Simulation summary

formula; case; method; remark; highest harmonic wavenumber of H [cm-1]; Bader charge of H [e]
H at an interstitial site in amorphous In-Ga-Zn oxide (In:Ga:Zn = 3:1:2 at. ratio); q = -1, d(H–Zn) = 1.74 Å, d(H–In) = 1.75 Å, d_min(H···O) = 2.24 Å; r²SCAN; "a learned potential made the glass; this method's wavenumbers just missed their lab check"; 1830; -0.39
H interstitial in amorphous InGaZnO4; charge -1, H coordinated by 2 Zn (1.66 Å, 1.73 Å), nearest-neighbour O of H at 2.49 Å; r²SCAN; "a learned potential made the glass; this method's wavenumbers just missed their lab check"; 1559; -0.47
H interstitial in amorphous Ga2O3; defect charge -1, Ga–H bond of 1.53 Å, H to nearest O 2.23 Å; r²SCAN; "a learned potential made the glass; this method's wavenumbers just missed their lab check"; 2111; -0.41
interstitial H in amorphous In-Zn oxide (In:Zn = 1:3); charge -1, with H bonded to Zn at 1.63 Å, Zn at 1.80 Å, Zn at 1.83 Å, and 2.44 Å from the nearest O; r²SCAN; "a learned potential made the glass; this method's wavenumbers just missed their lab check"; 1485; -0.43